Calculated properties

We ran ωB97M-V//ωB97X-D3(BJ) on gaseous BBr(SH) (name: bromo(sulfanyl)boron) (remark: not checked against measurements) and found that its adiabatic ionization energy is 6.99 eV.
We ran ωB97M-V//ωB97X-D3(BJ) on gaseous CH3CH2CH2CH2P(O)OH (remark: not checked against measurements) and found that its adiabatic ionization energy is 7.02 eV.
We ran ωB97M-V//ωB97X-D3(BJ) on gaseous Hf(CH2SiMe3)Cl2 (name: dichloro(trimethylsilylmethyl)hafnium) (remark: not checked against measurements) and found that its adiabatic ionization energy (the cation is rearranged) is 5.72 eV.
When gaseous GaCl(NEt2) (name: chloro(diethylamido)gallium) is calculated with PBE0-D3(BJ)//ωB97X-D3(BJ) (remark: not checked against measurements; the ion is at best metastable), the adiabatic ionization energy is 6.69 eV.